[r²SCAN+rVV10] Fr2PtPo2 (space group Immm): heat of formation = -0.74 eV per atom
[r²SCAN] CuMg8Zn2 (space group C2/m, No. 12): heat of formation = -0.03 eV per atom
[r²SCAN+rVV10] C11H10F3IN2O3S (space group P-1, No. 2): heat of formation = -0.41 eV per atom
[r²SCAN] IrNV2 (space group R-3m, No. 166): heat of formation = -0.92 eV per atom
[r²SCAN+rVV10] Nd4Sb3 (space group I-43d): heat of formation = -1.27 eV per atom
[r²SCAN] Ag3Cl2F6Re (space group C2/m, No. 12): heat of formation = -1.60 eV per atom
[r²SCAN] IrMgO6Ru (space group P-31c, No. 163): heat of formation = -1.35 eV per atom
[r²SCAN] Ca2Ga6Mg (space group P-3m1, No. 164): heat of formation = -0.39 eV per atom
[r²SCAN] Na2Sc2Se6Ti (space group C2/m, No. 12): heat of formation = -1.67 eV per atom
[r²SCAN+rVV10] Br4Hg2K (space group P1, No. 1): heat of formation = -0.91 eV per atom
[r²SCAN] Bi2Pd2Te (space group Cmc21, No. 36): heat of formation = -0.24 eV per atom
[r²SCAN] K2Al(IO3)6 (space group R-3): heat of formation = -0.80 eV per atom
[r²SCAN] La2Rh5Si2 (space group P4/mmm, No. 123): heat of formation = -0.88 eV per atom
[r²SCAN] Pd8Ti2V (space group C2/m, No. 12): heat of formation = -0.48 eV per atom
[r²SCAN] Cu4MgSi3Sr2 (space group P-4m2, No. 115): heat of formation = -0.29 eV per atom
[r²SCAN+rVV10] ordered Ba0.5Sr0.5Te (space group P4/mmm, No. 123): heat of formation = -2.05 eV per atom